optB86b-vdW run on Si2O3ClF in P3 finished: formation energy = -2.65 eV per atom
r²SCAN run on CaGdI5 in P1 finished: volume = 58.1 Å³ per atom
r²SCAN run on MnPd2Ga4 in P4_2/mmc finished: net magnetic moment = 0.00 μB per atom
GGA-PBE run on cesium hexabromobismuthate(III) in P2_1/c finished: volume = 47.1 Å³ per atom
r2SCAN+rVV10 run on TlCaI3 in Cmcm finished: net magnetic moment = 0.00 μB per atom
r2SCAN+U run on Fe4AlCr3O12 in R32 finished: largest atomic moment = 3.92 μB, magnetisation = 0.00 T, lead of parallel spins over the best other order = -170 meV per magnetic atom
r²SCAN run on YZrO2N in P6_3cm finished: formation energy = -3.16 eV per atom
GGA-PBE run on Cs5GdS4 in P2_12_12 finished: net magnetic moment = 0.70 μB per atom